Computed values

According to r2SCAN with semicore states, an O atom (bonded to 2 In and 1 Ga at 1.85 to 2.14 Å) in amorphous InGaZnO_x (In/Ga/Zn molar ratio 4/2/3) (no defects, quench #5) (remark: such values missed their lab check; a learned potential made the glass) has a C_Q(¹⁷O) of 4.85 MHz.